{"compound": "RbLiBeF4", "space_group": "P6_3", "method": "DFT (r2SCAN)", "ΔE_f [eV per atom]": -3.33}
{"compound": "Li2CdPb", "space_group": "F-43m", "method": "DFT (r2SCAN)", "ΔE_f [eV per atom]": -0.30}
{"compound": "RaHgPb", "space_group": "P63mc", "method": "DFT (r2SCAN)", "ΔE_f [eV per atom]": -0.57}
{"compound": "Sc3Pt3AlSi2", "space_group": "P-62m", "method": "DFT (PBE)", "ΔE_f [eV per atom]": -1.16}
{"compound": "Au2MoO4", "space_group": "I4_1/amd", "method": "DFT (PBE)", "ΔE_f [eV per atom]": -1.02}
{"compound": "LaCuSe2", "space_group": "P2_1/c", "method": "r²SCAN+rVV10", "ΔE_f [eV per atom]": -1.55}
{"compound": "BeZnB6", "space_group": "R-3m", "method": "DFT (PBE)", "ΔE_f [eV per atom]": 0.32}
{"compound": "Na8LiTe", "space_group": "P4/nmm", "system": "NSP calculation", "method": "DFT (PBE)", "ΔE_f [eV per atom]": -0.28}
{"compound": "BaAg2Se2", "space_group": "I4/mmm", "method": "HSEsol", "ΔE_f [eV per atom]": -1.04}
{"compound": "SmRu2", "space_group": "R-3m", "method": "DFT (PBE)", "ΔE_f [eV per atom]": -0.19}
{"compound": "β-ZrNBr", "method": "vdW-DF3-opt2", "ΔE_f [eV per atom]": -1.80}
{"compound": "La2HfO5", "space_group": "C2/c", "system": "NSP calculation", "method": "DFT (r2SCAN)", "ΔE_f [eV per atom]": -3.75}